DFT results

1. a-Si0.52Al0.48O1.28N0.32: r2SCAN+rVV10 (remark: a learned potential made the glass) Cahill-Pohl minimum thermal conductivity at 300 K 1.3 W/(m K), Cahill-Pohl minimum thermal conductivity at high temperature 1.7 W/(m K), longitudinal speed of sound 7.37 km/s, transverse speed of sound 4.18 km/s